First-principles data

We ran DFT (r2SCAN) on Ta2Nb5Ga (I4/mmm) and found that its mean atoms-in-molecules (AIM) charge on Ta is -0.09 e, its mean atoms-in-molecules (AIM) charge on Nb is 0.20 e and its mean atoms-in-molecules (AIM) charge on Ga is -0.81 e.

We ran DFT (r2SCAN) on Hf3Ni2Rh (Cmmm) and found that its hyperbolic spectral bandwidth Δ(ħω) is 0.00 eV and its ⟨ε2^inter⟩ (800–2500 nm) is 40.

We ran DFT (r2SCAN) on Sr2In5Sn4 (C2/m) and found that its N(EF) including spin-orbit coupling is 0.38 per eV per atom.

When K2GaNpO6 (Fm-3m) is calculated with r2SCAN shifted to the HSE06 gap+SOC, the refractive index n (λ → ∞) is 2.18, the high-frequency dielectric constant ε∞ is 4.77, the RI at 589 nm is 2.34, the photon energy at which the direct absorption coefficient reaches 1 μm⁻¹ is 2.37 eV, the calculated absorption onset relative to the band gap is 0.01 eV and the photon energy at which the direct absorption coefficient reaches 10 μm⁻¹ is 3.43 eV.

When diiron nitride (P-1) is calculated with hybrid DFT (HSE06), the calculated band gap Eg is 0.00 eV.

We ran r2SCAN+rVV10 on C11H17NO (C2) and found that its E above hull is 135 meV per atom, its E_coh is 4.56 eV atom⁻¹ and its density is 1.21 g/cc.

We ran DFT (r2SCAN) on dinickel silicide (Cmcm) and found that its ε′(633 nm) is -6.8 and its ε″(633 nm) is 19.

We ran DFT (r2SCAN) on Fe4B3 (Pnma) and found that its ρλ along the worst axis is 36.1 ×10⁻¹⁶ Ω m² and its transport spin polarization is 16 %.